Simulation summary

Q: What does GGA-PBE give for Pt(Au) in AuGaAl (space group R-3m) (1 of 8 replaced) (remark: doubtful: it includes the strain energy of another functional's geometry)?
A: The substitution energy is -1.2 eV.

Q: What does PW91 give for Ga(Zn) in HgZnSeTe (space group R3m) (1 of 7 replaced) (remark: doubtful: it includes the strain energy of another functional's geometry)?
A: The substitution energy is 0.4 eV.